Calculated properties

CdHg2S6Zn3 (space group Cm, no. 8) was studied in DFT (PBE), where its average electron effective mass equals 0.09 m_e.

orthorhombic silicon disulfide (space group Ibam, no. 72) was studied in r2SCAN+D3(BJ), where its average electron effective mass equals 0.87 m_e.

Within revPBE, tungsten sulfoselenide (WSeS) (space group P-3m1, no. 164) (2 + 2 superlattice) is found to have an average electron effective mass of 0.51 m_e.

Within DFT (PBEsol), F2NbO4Ta (space group Pmma, no. 51) (2 + 2 superlattice) (remark: doubtful) is found to have an average electron effective mass of 0.53 m_e.

MgLa2O4 (space group I4/mmm) was studied in DFT (PBEsol), where its average electron effective mass equals 0.55 m_e.

Within rev-vdW-DF2, PbZnO2 (space group P4mm) (remark: doubtful) is found to have an average electron effective mass of 0.77 m_e.

Within r2SCAN meta-GGA, SeTeZn2 (space group P3m1, no. 156) is found to have an average electron effective mass of 0.13 m_e.

Within DFT (PBEsol), CdHgS2Se2Zn2 (space group P3m1, no. 156) (3 + 3 superlattice) is found to have an average electron effective mass of 0.07 m_e.